Within r2SCAN+rVV10, GaN(10-10), with one OH on each top Ga and one H on each top N, after adsorbing 4.1 HF per nm² (0.99 nm² cell) (remark: a rebuilt layer, which a real surface needn't reach; from a provisional projection) is found to have a mean F-Ga ICOHP for added fluorine bonded to 1 Ga of -6.06 eV and a mean F-Ga bond order (ICOBI) for added F bonded to 1 Ga of 0.54.